Simulation summary

[GGA-PBEsol] MoPt (Pmma), (001) surface, 19.7 Å film: E_surf = 2.51 J m⁻²
[GGA-PBE] (101) HfSnO4 surface (I41/amd), 9.7 Å thick: E_surf = 0.90 J m⁻²
[GGA-PBEsol] CdZnSeTe (P3m1), (11-20) surface, 4.3 Å film: E_surf = 0.27 J m⁻²
[GGA-PBEsol] (001) FeTi2S4 surface (C2/m), 10.1 Å thick (remark: doubtful): E_surf = 1.71 J m⁻²
[GGA-PBE] (11-20) NiAs-type CrSb surface, 6.0 Å thick: E_surf = 1.07 J m⁻²
[GGA-PBE] Hf3C2N (I4/mmm), (001) surface, 20.6 Å film (remark: doubtful: it includes the strain energy of another functional's geometry): E_surf = 1.78 J m⁻²
[RPBE] (100) ZrCuSiAs surface (P4/nmm), 7.3 Å thick (remark: doubtful: it includes the strain energy of another functional's geometry): E_surf = 1.48 J m⁻²
[PBEsol+D3] (101) ordered Ba0.5Sr0.5Cl2 surface (P4/mmm), 8.2 Å thick: E_surf = 0.32 J m⁻²